Calculated properties

r2SCAN on r2SCAN+rVV10 geometries predicts that a surface Al atom (bonded to 6 Al, and to N of the adsorbate; 0.6 Å above the adsorbate-free surface's top heavy atom) beside the adsorbed product of the step SiMe3(NMe2) → SiMe3* + NMe2* on Al(111) (clean surface) (coverage 0.91 per nm²) (remark: the product may have lower forms) has a ground-state QTAIM charge of Al of 0.96 e and a q_Bader(Al) with the core hole (hole charge included) of -0.11 e.
DFT (r2SCAN) predicts that the O_i–C_Al center in alpha-aluminum oxide (charge -1, atom: Al with 6 O at 1.82 to 2.20 Å, 3.2 Å from the defect) has an Al Bader charge q (ground state) of 2.51 e and a Bader charge difference Δq of Al (defective minus pristine crystal) of 0.00 e.
r2SCAN on r2SCAN+rVV10 geometries gives a surface Al atom (bonded to 6 Ni and 4 Al, and to N of the adsorbate; 0.1 Å above the adsorbate-free surface's top heavy atom) beside intact adsorbed NH2 on clean NiAl(110) (coverage 1.08 per nm²) a ground-state QTAIM charge of Al of 1.83 e and a q_Bader(Al) with the core hole (hole charge included) of 0.54 e.
r2SCAN+rVV10 gives isolated Al atom on a suspended pristine GaS monolayer (where it lands) a Bader effective charge of Al, positive for electron loss of 0.80 e, a Hirshfeld spin moment of Al of 0.15 μ_B, a net spin magnetization of 1 μ_B and a distance of closest approach between Al and S atoms of 2.69 Å.
r2SCAN on r2SCAN+rVV10 geometries gives an Al atom (in C4H10AlO; bonded to O and C, and to 2 Mo of the surface) of reacted AlMe2(OiPr) (split into C4H10AlO (on Mo) and CH3 (on Mo)) on bare Mo(110) (coverage 0.89 per nm²) (remark: other products may be lower) a ground-state QTAIM charge of Al of 1.59 e, a q_Bader(Al) with the core hole (hole charge included) of 0.86 e and a Bader electron gain ΔN of the adsorbate in response to core ionization (overestimates the transferred charge) of 1.56.
DFT (r2SCAN) gives Al hopping between interstitial positions in hexagonal titanium diboride in #191 a Q_Bader(Al), lowest-energy state of 1.95 e, a μ(Al) in the lowest-energy state of 0.0 μ_B, a relaxation volume Ω_rel of the lowest-energy state of 20.4 Å³, a shortest Al-B distance in the lowest-energy state of 1.94 Å and a shortest Al-Ti distance in the lowest-energy state of 2.44 Å.
r2SCAN on r2SCAN+rVV10 geometries predicts that an Al atom (in AlCl2; bonded to 2 Cl, and to 2 N of the surface) of the adsorbed product of the step N-H* + AlCl3 → N-AlCl2* + HCl on (NH2 + H)/AlN(10-10) (one Al-NH2 bond per top Al, one N-H bond per top N) (coverage 1.08 per nm²) (remark: the product may have lower forms) has a ground-state QTAIM charge of Al of 2.40 e, a q_Bader(Al) with the core hole (hole charge included) of 2.62 e and a Bader electron gain ΔN of the adsorbate in response to core ionization (overestimates the transferred charge) of 0.43.
DFT (r2SCAN) predicts that Al on Sn's site next to Sb on Sn's site in rutile SnO2 in P42/mnm (charge 0, atom: Al with 6 O at 1.93 to 2.02 Å, part of the defect) has an Al Bader charge q (ground state) of 2.53 e.
r2SCAN+rVV10 predicts that one Al atom on free-standing monolayer h-BN with a single B vacancy (where it lands) has a Bader effective charge of Al, positive for electron loss of 2.47 e, a Hirshfeld spin moment of Al of 0.00 μ_B, a net spin magnetization of 0 μ_B and a distance of closest approach between Al and N atoms of 1.73 Å.
DFT (r2SCAN) predicts that the Si_N–Al_Si center in beta-silicon nitride in #176 (charge +2, on the N site with 3 Si at 1.73 Å, atom: Al with 4 N at 1.80 to 2.07 Å, part of the defect) has an Al Bader charge q (ground state) of 2.39 e.
r2SCAN+rVV10 gives one Al atom on free-standing monolayer 1H-MoS2 with two S vacancies, one in each face and as close as they can be, at 4% biaxial tension (where it lands) a Bader effective charge of Al, positive for electron loss of 1.18 e, a Hirshfeld spin moment of Al of 0.09 μ_B, a net spin magnetization of 1 μ_B and a distance of closest approach between Al and Mo atoms of 2.46 Å.
DFT (r2SCAN) predicts that vacancy-mediated Al diffusion in cubic titanium mononitride in #225 (on N's site, paired with a vacancy of N) has a Bader charge on Al at the saddle point of 0.32 e, an Al magnetic moment at the saddle point of 0.0 μ_B, a saddle-point relaxation volume of 17.7 Å³, a shortest Al–N separation in the transition-state geometry of 1.79 Å and a shortest Al–Ti separation in the transition-state geometry of 2.32 Å.
DFT (r2SCAN) predicts that an extra Al atom in hydrogenated amorphous silicon carbonitride (SiCN:H) with 21% H (charge +3, mean over cells' lowest sites) (remark: the glass is a bond-switching model; the guest binds to a flaw of the glass in some cells) has a Bader effective charge of Al, positive for electron loss of 2.44 e and a net spin magnetization of 0 μ_B.
DFT (r2SCAN) gives Al occupying the Ru site at the (110) glide plane, sheared to the top of the [001] slip barrier, in cubic ruthenium aluminide in #221 (remark: this method probably overstates the magnetism) a net atomic charge of Al from Bader analysis, site nearest the fault plane of 0.95 e, a shortest interatomic distance from Al at the site adjacent to the fault plane (closest site) of 2.641 Å, a net atomic charge of Al from Bader analysis, far from the fault of 0.84 e and an Al nearest-neighbour distance far from the fault plane of 2.715 Å.
r2SCAN on r2SCAN+rVV10 geometries gives an Al atom (in C4H10Al; bonded to 2 C, and to 2 O of the surface) of the adsorbed product of the step O-H* + AlEt3 → O-AlEt2* + C2H6 on amorphous HfO2 with 6.7 OH groups/nm² (coverage 0.84 per nm²) (remark: one small patch, and a learned potential made the glass; the product may have lower forms) a ground-state QTAIM charge of Al of 2.36 e, a q_Bader(Al) with the core hole (hole charge included) of 2.55 e and a Bader electron gain ΔN of the adsorbate in response to core ionization (overestimates the transferred charge) of 0.24.
DFT (r2SCAN) predicts that Al-for-W substitution in amorphous Ru46W28N26 (mean over sites) (remark: a learned potential made the glass) has a Bader effective charge of Al, positive for electron loss of 2.22 e, a Bader atomic volume of Al of 5.0 Å³, a local moment on the Al atom of 0.0 μ_B and a nearest-neighbor distance of Al of 1.92 Å.